First-principles data

HSE06 gives trigonal ScGa2N3 in P3m1 (same cell size and shape as Ga2AlN3) a calculated min. direct gap of 4.022 eV.